Computed values

crystal & symmetry & case & functional & remark & result & expt. \\
\hline
calcium titanium lead oxide (Ca2Ti3PbO10) & #2 & - & HSE & - & calculated band gap 3.84 eV & - \\
BrCoSe & #12 & - & HISS & - & mean electron effective mass 0.61 m_e & - \\
lanthanum ruthenium silicide (La2Ru5Si4) & #69 & neutral silicon self-interstitial, supercell of 33 atoms & optB88-vdW & doubtful: the average over energy may be far from the value at the Fermi level itself, and can even change the other way & density of states within about 0.4 eV of the Fermi level 0.364 states/eV per atom & - \\
In4Al3As7 & Imm2 & neutral In vacancy (site 1 of 2), 28-atom cell & r²SCAN & - & mean outward shift of the defect site's first shell of neighbours -0.275 Å; largest shift of a host atom 0.453 Å & - \\
CdS3Te2Zn4 & #44 & (010) slab, 6.1 Å thick film & HISS+SOC & - & calculated smallest direct gap 2.012 eV & - \\
Hf2CrIn intermetallic & #123 & - & HSEsol & - & density of states within about 0.4 eV of the Fermi level 0.433 states/eV per atom & - \\
delafossite CuInO2 & - & iron replacing indium, substituted fraction x = 1/7 & Hartree-Fock & - & net spin moment of the cell 5 μB; largest spin moment on one atom 4.649 μB & - \\
Pt2CuAl2 intermetallic & #127 & neutral vacancy on the copper sublattice, supercell of 30 atoms & GGA-PBEsol & - & density of states within about 0.4 eV of the Fermi level 0.245 states/eV per atom & - \\
V2FePt3 intermetallic & - & (010)-oriented film, film thickness ca. 11 Å, Miller indices {110} referred to the underlying tetragonal lattice & rMS-RPBEl & not the ground state; doubtful & net magnetic moment 0.05 μB/atom & - \\
Ga2NP & #26 & (110) slab, 6.1 Å thick film & HISS & - & calculated smallest direct gap 3.249 eV & - \\
cesium beryllium fluoride (CsBeF3) & #19 & (001) slab, 12.9 Å thick film & GGA-PBEsol & - & electron affinity 0.69 eV & - \\
quadruple perovskite Cr4Cu3O12Y & - & - & r²SCAN & doubtful & lattice constant a 7.243 Å & - \\
scheelite-type O4VY & - & hafnium replacing vanadium, substituted fraction x = 1/4 & HSE & - & calculated widest gap near the Fermi level 3.397 eV; calculated gap between filled and empty levels 0.276 eV; net spin moment of the cell 1 μB; largest spin moment on one atom 0.353 μB & undoped O4VY (I41/amd): band gap = 3.5 eV (host of activated phosphor) \\
B3O15P3PbSr2 & #5 & - & r²SCAN & - & energy of mixing from PbBPO5 and SrBPO5 in the P3221 structure 0.101 meV/atom & - \\
monazite-type CaSO4 & P21/c & neutral O vacancy (site 1 of 4), 24-atom cell, from the pure elements & r²SCAN & - & formation energy 3.27 eV & - \\
CdMg2S2Se & #36 & - & MACE-MPA-0 (machine-learned potential) & - & formation energy -1.13 eV/atom & - \\
silver gold indium antimonide (AgAu2InSb2) & #115 & - & r²SCAN+SOC & - & density of states within about 0.4 eV of the Fermi level 0.336 states/eV per atom & - \\
BF6K2 & #8 & - & GGA-PBEsol & - & density of states within about 0.2 eV of the Fermi level 0.424 states/eV per atom & - \\
NiAs-type PtSn & P63/mmc & Y substituting for Pt, 1 in 16 & GGA-PBEsol & - & density of states within about 0.4 eV of the Fermi level 0.423 states/eV per atom & - \\
Ag3Al5 intermetallic & #156 & - & GGA-PBEsol & - & density of states within about 0.4 eV of the Fermi level 0.361 states/eV per atom & - \\
samarium copper oxide (SmCuO2) & #166 & (11-20) slab, 3.6 Å thick film & r²SCAN & - & net magnetic moment 1.25 μB/atom & - \\
Sr2Au4AlSn3 intermetallic & #115 & barium replacing strontium, substituted fraction x = 1/6 & GGA-PBEsol & - & substitution energy -0.13 eV & - \\
osmium bismuth selenide (OsBiSe) & #14 & (001) slab, 12.0 Å thick film & GGA-PBEsol & - & surface energy 1.19 J/m2 & - \\
CsCl-type RuTi & - & lanthanum replacing titanium, 12.5% La doping & r²SCAN & - & lattice constant a 3.126 Å; mean distance from the doped site to its 8 nearest neighbours 2.798 Å; change in volume per atom 5.964 % & - \\
potassium sodium osmium chloride (KNaOsCl6) & #149 & silver replacing sodium, substituted fraction x = 1/6 & HSE & doubtful: the cells may differ in a second way, such as a distortion that only some of them made, so their differences needn't come from the stated change & calculated widest gap near the Fermi level 1.474 eV; calculated gap between filled and empty levels 1.474 eV & - \\
La2AgCu intermetallic & #31 & (100) slab, 4.7 Å thick film & BEEF-vdW & - & density of states within about 0.2 eV of the Fermi level 1.400 states/eV per atom & - \\
GeS5Sc6 & #12 & (010) slab, 16.5 Å thick film & TM & doubtful: it includes the strain energy of another functional's geometry & surface energy 1.23 J/m2 & - \\
RuRh3Co2 intermetallic & #156 & (11-20) slab, 5.3 Å thick film & r²SCAN & - & net magnetic moment 1.30 μB/atom & - \\
calcium manganese tin oxide (CaMn2SnO6) & #146 & - & GGA-PBEsol & - & largest spin moment on one atom 3.762 μB & - \\
cesium scandium sulfide (CsScS2) & #194 & - & HISS & - & calculated band gap 3.15 eV & - \\
gold tin arsenide (AuSnAs) & #5 & - & MACE-MPA-0 (machine-learned potential) & - & bulk modulus 38 GPa & - \\
4H-Ag & - & substitutional copper (site 2 of 2), substituted fraction x = 1/36 & HSE & - & density of states within about 0.4 eV of the Fermi level 0.239 states/eV per atom & - \\